{"formula": "polar orthorhombic (Pca21) Hf0.5Zr0.5O2 with Y on 6.25% of the cation sites and compensating vacancies on 1.56% of the O sites", "case": "(111) film at +2% biaxial strain, one quasi-random Hf15Zr15Y2O63 cell, uniform polarization reversal through the tetragonal structure", "xc": "r2SCAN+rVV10", "remark": "not checked against measurements", "switching barrier [meV per formula unit]": 32.6, "energy of the reversed state relative to the start, with the dopants left in place [meV per formula unit]": 10.9, "spontaneous polarization (half the charge switched along c) [μC/cm²]": 43.3, "spontaneous polarization (normal to the film) [μC/cm²]": 24.6}
{"formula": "polar orthorhombic (Pca21) HfO2 with Sr on 3.12% of the cation sites and compensating vacancies on 1.56% of the O sites", "case": "stress-free, one quasi-random Hf31SrO63 cell, uniform polarization reversal through the tetragonal structure", "xc": "PBEsol", "remark": "not checked against measurements", "switching barrier [meV per formula unit]": 69.3, "energy of the reversed state relative to the start, with the dopants left in place [meV per formula unit]": 26.0, "spontaneous polarization (half the charge switched along c) [μC/cm²]": 49.5}
{"formula": "polar orthorhombic (Pca21) HfO2 with Ce on 6.25% of the cation sites", "case": "(001) film at -1% biaxial strain, one quasi-random Hf30Ce2O64 cell, lowest unconstrained path found for polarization reversal in 32 formula units", "xc": "r2SCAN+rVV10", "remark": "not checked against measurements", "switching barrier [meV per formula unit]": 39.1}
{"formula": "Lu- and Ta-codoped o-Hf0.5Zr0.5O2 (Pca2₁), Lu at 12.5% and Ta at 12.5% of the cation sublattice", "case": "stress-free, one quasi-random Hf12Zr12Lu4Ta4O64 cell, uniform polarization reversal with oxygen crossing the cation planes, through Pbcm", "xc": "LDA", "remark": "not checked against measurements", "switching barrier [meV per formula unit]": 144.2, "energy of the reversed state relative to the start, with the dopants left in place [meV per formula unit]": -0.5, "spontaneous polarization (half the charge switched along c) [μC/cm²]": 66.5}
{"formula": "w-ZnO:Mg with Mg at 33.3% of cation sites", "case": "(0001) film at -3% biaxial strain, one quasi-random Zn32Mg16O48 cell, uniform polarization reversal through the layered hexagonal structure", "xc": "PBEsol", "remark": "not checked against measurements", "switching barrier [meV per formula unit]": 332.1, "energy of the reversed state relative to the start, with the dopants left in place [meV per formula unit]": -0.1}
{"formula": "Y- and Mo-codoped o-ZrO2 (Pca2₁), Y at 12.5% and Mo at 6.25% of the cation sublattice", "case": "stress-free, one quasi-random Zr26Y4Mo2O64 cell, uniform polarization reversal with oxygen crossing the cation planes, through Pbcm", "xc": "r²SCAN", "remark": "not checked against measurements", "switching barrier [meV per formula unit]": 162.9, "energy of the reversed state relative to the start, with the dopants left in place [meV per formula unit]": 3.3, "spontaneous polarization (half the charge switched along c) [μC/cm²]": 73.5}
{"formula": "wurtzite ZnO with Ca on 4.17% of the cation sites", "case": "stress-free, one quasi-random Zn46Ca2O48 cell, lowest unconstrained path found for polarization reversal in 48 formula units", "xc": "HSE06 on r2SCAN+rVV10 geometries", "remark": "not checked against measurements", "switching barrier [meV per formula unit]": 49.6}
{"formula": "polar orthorhombic (Pca21) HfO2 with La on 12.5% of the cation sites, Ti on 6.25% of the cation sites and compensating vacancies on 3.12% of the O sites", "case": "stress-free, one quasi-random Hf26La4Ti2O62 cell, lowest unconstrained path found for polarization reversal in 32 formula units", "xc": "LDA", "remark": "not checked against measurements; the polar phase is strongly distorted; its saddle is one of uniform reversal", "switching barrier [meV per formula unit]": 14.3}
{"formula": "polar orthorhombic (Pca21) Hf0.5Zr0.5O2 with Bi on 18.8% of the cation sites and compensating vacancies on 4.69% of the O sites", "case": "stress-free, one quasi-random Hf13Zr13Bi6O61 cell, uniform polarization reversal with the polar and spacer layers swapping roles", "xc": "r2SCAN+rVV10", "remark": "not checked against measurements; includes an atom's hop to another site", "switching barrier [meV per formula unit]": 56.1, "energy of the reversed state relative to the start, with the dopants left in place [meV per formula unit]": 42.5, "spontaneous polarization (half the charge switched along c) [μC/cm²]": 38.2}
{"formula": "HfO2:Sr (Pca2₁, Sr on 6.25% of cation sites, 3.12% of O sites vacant for charge balance), dopants filling adjacent (010) cation planes in turn", "case": "stress-free, Hf30Sr2O62 cell, uniform polarization reversal with oxygen crossing the cation planes, through Pbcm", "xc": "r²SCAN", "remark": "not checked against measurements", "switching barrier [meV per formula unit]": 209.5, "energy of the reversed state relative to the start, with the dopants left in place [meV per formula unit]": -0.1, "spontaneous polarization (half the charge switched along c) [μC/cm²]": 66.1}
{"formula": "Pca2_1 HfO2:(Y,Ti) with 6.25% Y and 3.12% Ti on the cation sublattice and 1.56% charge-compensating V_O on the O sublattice", "case": "stress-free, one quasi-random Hf29Y2TiO63 cell, lowest unconstrained path found for polarization reversal in 32 formula units", "xc": "PBEsol", "remark": "not checked against measurements", "switching barrier [meV per formula unit]": 33.7}
{"formula": "Y- and Ta-codoped o-ZrO2 (Pca2₁), Y at 6.25% and Ta at 6.25% of the cation sublattice", "case": "(001) film at +2% biaxial strain, one quasi-random Zr28Y2Ta2O64 cell, lowest unconstrained path found for polarization reversal in 32 formula units", "xc": "r2SCAN+rVV10", "remark": "not checked against measurements; the path passes a structure below both polar states; its saddle is one of uniform reversal", "switching barrier [meV per formula unit]": 12.1}